First-principles data

According to r2SCAN, tetragonal BaCo4P4Sc (#123) has a cell volume per atom of 15 Å³/atom. According to r2SCAN, tetragonal Be2Ni (#139) has a maximum local magnetic moment of 0.36 μ_B, a spontaneous magnetization of 0.16 T, an unsigned degree of spin polarisation at EF of 14 % and an energy by which FM order is favored over the best competing order of 4.5 meV per magnetic atom.